Simulation summary

compound, symmetry, system, functional, remark, result
Mo12PtGe3, "Pmmm, orthorhombic", -, HSE06, -, DOS near EF (about ±0.4 eV) 0.405 states/eV per atom
ScInAlN3, "C2/c, monoclinic", "(010) face, 4.7 Å thick film", r²SCAN, -, work function 5.00 eV
HfMoSn2Se8, C2/m, -, r2SCAN+rVV10, not the ground state, magnetic moment per atom 0.16 μB/atom
Li2PbI4, "P-1, triclinic", -, PBEsol, -, theoretical density 5.141 g/cm3; average nearest-neighbour interatomic distance 2.920 Å; average distance d_avg from Pb to the 6 nearest atoms 3.202 Å
Mg3La4Sc, P4/mmm, -, r²SCAN, -, DOS near EF (about ±0.2 eV) 1.119 states/eV per atom
Zr4TeSe3, "Pmm2, orthorhombic", -, PBEsol, doubtful: the cell and its end members may not have kept one structure, energy relative to the composition-weighted average of ZrTe and ZrSe in their Pnma forms 30.54 meV per atom
Ti4FeNi, Cmmm, -, r²SCAN, -, DOS near EF (about ±0.2 eV) 1.002 states/eV per atom
MnFeCoNi, "P3m1, trigonal", "(11-20) face, 3.7 Å thick film", PBEsol, "doubtful: the cells may differ in a second way, such as a distortion that only some of them made, so their differences needn't come from the stated change", work function 4.14 eV
InSn3, "P-6m2, hexagonal", "(11-20) face, 8.2 Å thick film", PBEsol, -, E_surf 0.49 J/m^2
Ag2InBS4, I-4, "(100) surface, 5.5 Å film", HSE06, -, calculated band gap Eg 2.13 eV
Pb3S2Se, "P21/m, monoclinic", "(100) face, 14.6 Å thick film", HSE12s, -, calculated band gap Eg 1.16 eV
LaPd4Se2, "P42/mnm, tetragonal", "K_La center, 1 out of 4", r²SCAN, -, unit-cell edge length a 7.887 Å; lattice constant c 4.139 Å; average nearest-neighbor distance at the 18-coordinate dopant site 3.416 Å; volumetric strain based on volume per atom 0.564 %
Mg3Pd4Al, "I4/mmm, tetragonal", -, BEEF-vdW, -, DOS near EF (about ±0.4 eV) 0.383 states/eV per atom
NiCu2Sn4, "C2/m, monoclinic", "(001) face, 10.3 Å thick film", r2SCAN+rVV10, -, DOS near EF (about ±0.2 eV) 0.373 states/eV per atom
Cs2Ni3S4, Fmmm, -, TM, -, volume 23.2 Å³/atom
Sr2NF, Fd-3m, "(001) surface, 13.2 Å film", vdW-DF2, -, CBM depth below vacuum 2.43 eV
Pd2OCl2, "I41/amd, tetragonal", -, MACE-MPA-0 (machine-learned potential), -, E_form -0.57 eV/atom
Cd4Zn3SeS6, "C2, monoclinic", two widely spaced dopants, vdW-DF2, doubtful: it includes the strain energy of another functional's geometry, pair interaction energy (negative = attractive) -0.013 eV
In2Sb2S3Te3, "Pm, monoclinic", -, HSE06+D3(BJ), doubtful: it includes the strain energy of another functional's geometry, E_form -0.32 eV/atom
Zr2Nb2C3, "R-3m, rhombohedral", "neutral Nb_Zr center, vs. pure elements, 28 atoms/cell", vdW-DF3-opt2, doubtful: it includes the strain energy of another functional's geometry, E_f 0.37 eV
YNbO4, P2/c, -, MACE-MPA-0 (machine-learned potential), -, Voigt–Reuss–Hill shear modulus 59.61 GPa; aggregate Young's modulus Y (VRH) 156.9 GPa; Poisson's ratio (Voigt–Reuss–Hill average) 0.317; polycrystalline longitudinal sound velocity 6.446 km s⁻¹; transverse elastic wave velocity in the polycrystal 3.340 km s⁻¹; θD from the mean sound velocity 476.7 K
CsInBr3, Fm-3m, "(110) surface, 8.0 Å film", PBEsol, -, CBM depth below vacuum 3.99 eV
Ba3Pt7Sn2, C2/m, "neutral C interstitial, 36-atom cell", r²SCAN, -, DOS near EF (about ±0.4 eV) 0.365 states/eV per atom
SrCaCr2O8, "I-4m2, tetragonal", "neutral v_Cr center (site 2 of 2), vs. pure elements, 36 atoms/cell", r2SCAN+rVV10, doubtful: it includes the strain energy of another functional's geometry, E_f 15.29 eV
Sn7Si9, "Cm, monoclinic", "neutral v_Sn center (site 5 of 7), 48-atom simulation cell, Si-rich chemical potentials", PBEsol, doubtful: a label or description may not fit the structure that was computed, E_f 0.69 eV
Fe14AlSi, P4/mmm, "neutral Fe vacancy (site 1 of 5), 32-atom cell", PBEsol, -, DOS near EF (about ±0.4 eV) 0.928 states/eV per atom; spin polarization near the Fermi level -0.27 %; total spin magnetic moment of the cell 56.05 Bohr magnetons; largest local magnetic moment (spin contribution) 2.384 Bohr magnetons
AlB3N3As, "Pm, monoclinic", "neutral v_N center (site 1 of 3), vs. pure elements, 32 atoms/cell", r2SCAN+rVV10, -, E_f 3.16 eV
CaRh6Ge3Sb, "P-6m2, hexagonal", "Sn_Ge center, 1 out of 9", PBEsol, -, DOS near EF (about ±0.4 eV) 0.409 states/eV per atom
AgBSe2, -, nanosheet, r²SCAN, -, ionization potential (IP) 5.83 eV
MgFe3C, "Pm-3m, cubic", -, vdW-DF-C09, -, magnetic moment per atom 0.81 μB/atom
Sc2WBiO8, Cmmm, "(010) surface, 3.4 Å film", PBEsol, -, DOS near EF (about ±0.2 eV) 0.085 states/eV per atom
CaGaAl2, -, "(001)-oriented slab, roughly 11 angstroms thick, using the ordered phase's crystallographic axes, outermost aluminum atoms replaced by tin", r²SCAN, doubtful, DOS near EF (about ±0.2 eV) 0.335 states/eV per atom